Simulation summary

Task: estimate the rev-vdW-DF2//r2SCAN+rVV10 result for the reaction O-H* + SiMe3(NHSiMe3) + MeNH2 → O-SiMe3* + SiMe3(NH2) + MeNH2 (first ligand exchange) on α-cristobalite SiO2(101) with 4.9 single silanols per nm² (1.63 nm² cell) (remark: r2SCAN+rVV10 missed its lab check on barriers; a higher saddle may lie on the way; a lower path may exist; the saddle covers only a later part of the step).
Answer: ΔE‡ relative to the adsorbed reactants 0.86 eV, transition-state energy relative to the separated reactants -0.86 eV and overall E$_{a}$ (max. rise from any state to a later state, incl. desorption) 1.05 eV